Calculated properties

rev-vdW-DF2 gives Ge4SSe2Te in Pm (+2% biaxial strain in the (001) plane, other dimensions held) a hole mass (harmonic mean over directions) of 0.477 m_e, an energy relative to the unstrained cell of 4.938 meV/atom and a mean in-plane stress, positive in tension of 1.628 GPa.

DFT (PBEsol) predicts that TaNb3N4 in P-6m2 (-1.5% uniaxial strain along [0001]) has a lattice constant a of 5.881 Å, a lattice constant c of 2.817 Å, a density of 10.15 g/cm³, a mean distance to the nearest neighbour of 2.198 Å, a shortest distance from Nb to its first shell of neighbours of 2.203 Å and a longest distance from Nb to its first shell of neighbours of 2.214 Å.

HSE06@PBE predicts that Na2CaSnO4 in #12 ((010)-plane biaxial strain: -1.6%) has a calculated band gap of 3.92 eV.

GFN1-xTB (tight binding) predicts that Si2GeSn in #115 ((001)-plane biaxial strain: -1%) (remark: without LO-TO splitting) has a highest zone-center phonon frequency of 353 cm-1.

MACE-MPA-0 (machine-learned potential) gives trigonal GST147 (remark: doubtful: it includes the strain energy of another functional's geometry) a formation energy of -0.15 eV/atom. In the lab, GeSb4Te7 (P-3m1) shows a formation enthalpy of -135.32 kJ/mol (layered tetradymite-like, 298 K, silver-saturated, extrapolated from 455-505 K, EMF of galvanic cells).

DFT (PBEsol) predicts that monoclinic gallium sesquioxide (ε_[100] = +1.5%, uniaxial) has a calculated band gap of 2.16 eV. As measured, unstrained Ga2O3 (β, C2/m) has a band gap of 4.8 eV (298 K).

DFT (PBEsol) predicts that Al2CTe in R3m has a lowest optical phonon at the zone centre (negative if imaginary) of 107.8 cm⁻¹.

rigid-ion Morse (force field) predicts that ilmenite zinc tin trioxide (remark: without LO-TO splitting) has a highest zone-center phonon frequency of 756 cm-1.